Simulation summary

| Compound | Case | Method | Solution energy of Ag relative to its pure element [eV] | Solution energy of Ag at the solubility limit [eV] | ΔV_rel(Ag) [Å³] |
|---|---|---|---|---|---|
| alpha-titanium aluminium carbide 312 | Ag at infinite dilution | DFT (r2SCAN) | 0.58 | 0.58 | 2.3 |